Calculated properties

[DD-PBE0 on HSE06 geometries] wurtzite AlN [P63mc], Zn_Al–Mg_Al pair, charge 0, spin 1, about Cs symmetry, nucleus: Al with 4 N at 1.88 to 1.93 Å, 4.94 Å from the atom with the most spin: e²qQ/h of ²⁷Al = 6.34 MHz, Voronoi spin population of the atom = 0.000 electrons
[r2SCAN on HSE06 geometries] α-Al2O3, Y_Al–F_O pair, charge 0, spin 1/2, about C1 symmetry, nucleus: Al with 6 O at 1.85 to 1.98 Å, 5.41 Å from the atom with the most spin (remark: this charge is never the stable one): e²qQ/h of ²⁷Al = 2.24 MHz, Voronoi spin population of the atom = 0.005 electrons